Calculated properties

* an As vacancy with added F near the interface of Al2O3 on Ga-terminated GaAs(001), 1.7 Å into the GaAs from interface 1, the upper cation-terminated (001) face of GaAs against Al2O3: HSE06 (remark: one site in one model; a metastable level; includes a wider rearrangement of the stack; its depth differs with its charge; this method missed its lab check) (-1/-2) charge transition level above the VBM of GaAs 0.60 eV